LDA on r2SCAN+rVV10 geometries predicts that a free-standing (001) film of 6 cation layers cut from polar orthorhombic (Pca21) Hf0.5Zr0.5O2 (polar axis c, Hf and Zr in alternate planes, 1×2 cell, with 2 × (OH⁻ added on the positive face and H⁺ added on the negative face), doped with 2 N for O and 1 O vacancy per 53 Å² cell, dopants in the middle layers) (remark: not checked against measurements; includes the doped film's leaving its phase) has an energy of solution of nitrogen from NH₃, releasing H₂O of 2.644 eV per N.